First-principles data

crystal, space group, method, result
ZnVO3, Cmcm, r2SCAN+U, elastic constant (C44) 18.5 GPa; elastic constant (C55) 11.7 GPa; elastic constant (C66) 17.4 GPa
FeWO4Cl, P4/nmm, r2SCAN+U+rVV10, bulk over shear modulus 2.49; longitudinal sound speed 3.77 km/s; transverse sound speed 1.93 km/s; mean sound speed 2.16 km/s; Debye temperature 254 K; minimum lattice thermal conductivity 0.66 W/(m K)
La3Ge2, P4/mbm, DFT (r2SCAN), field gradient Vzz (Ge) 10.2 ×10²¹ V/m²; field gradient's asymmetry (Ge) 0.30; quadrupole coupling size (Ge) 48.3 MHz; highest NQR line (Ge) 7.99 MHz
Na6MnTe4, P63mc, r2SCAN+rVV10 shifted to the HSE06 gap, refractive index at long wavelengths 2.20; electronic permittivity 4.85; refractive index at 589 nm 2.38; birefringence at long wavelengths 0.004; birefringence at 589 nm 0.007; onset of direct absorption at 1 per μm 2.70 eV